First-principles data

PBEsol run on LaYCrN4 (P21/m) finished: directional harmonic mean hole mass ⟨1/m_h*⟩⁻¹ = 1.405 m_e, G_Hill = 31.55 GPa, VRH Young's modulus = 86.39 GPa, Poisson's ratio from the Hill-averaged bulk and shear moduli = 0.369, speed of sound (longitudinal, polycrystalline) = 5.173 km s⁻¹
PBEsol run on KMoPO5Cl (P4/nmm), (100)-oriented surface, 12.9 Å film finished: VBM depth below vacuum = 5.14 eV
PET-MAD-S 1.6 (machine-learned potential) run on HgBa2CuO4 (P4/mmm), silver atom occupying a copper lattice site, 1 in 4 finished: energy of substitution = 1.29 eV
PBEsol run on PtCu3 (Pm-3m), Er substituting for Pt, 1 in 8 finished: net magnetic moment of the simulation cell (spin only) = 2.699 Bohr magnetons, maximum atom-resolved spin moment = 2.604 Bohr magnetons
HSE06 run on InGa3PAs3 (R3m), (11-20)-oriented surface, 4.0 Å film finished: E_vac − E_CBM = 3.40 eV
HSE06 run on Cs2K2CdAsP (R3m) finished: calculated VBM–CBM gap = 1.25 eV
PBEsol run on In7P2Sb5 (P1), neutral missing indium atom (site 2 of 7), 28-atom cell, from the pure elements finished: E_form = 2.41 eV
r2SCAN-L run on BeZn2Hg2Te5 (Pm) finished: lowest photon energy hν with α ≥ 10 μm⁻¹ = 1.901 eV, reflectance at 589 nm = 36.89 %, n at 589 nm = 3.867, imaginary refractive index (589 nm) = 0.907, n at 193 nm = 1.356, imaginary refractive index (193 nm) = 2.305
WC run on Au12CuIn3 (P4/mmm), neutral missing gold atom (site 2 of 5), 32-atom cell, from the pure elements (remark: doubtful: it includes the strain energy of another functional's geometry) finished: E_form = 0.70 eV
r2SCAN run on CdGeP2 chalcopyrite, vanadium atom occupying a cadmium lattice site, 25% V finished: net magnetic moment of the simulation cell (spin only) = 3 Bohr magnetons, maximum atom-resolved spin moment = 2.257 Bohr magnetons
PBEsol run on CuSbTe (Pnma) finished: lattice parameter along the a axis = 12.78 Å, lattice parameter b = 4.307 Å, c lattice constant = 6.035 Å, calculated density = 6.256 g cm⁻³, average distance from each atom to its closest neighbor = 2.530 Å, mean nearest-neighbour (NN) distance of copper for a coordination number of 4 = 2.534 Å
r2SCAN run on AcOBr (P4/nmm), selenium atom occupying a bromine lattice site, 6.25% Se finished: net magnetic moment of the simulation cell (spin only) = 1 Bohr magnetons, maximum atom-resolved spin moment = 0.652 Bohr magnetons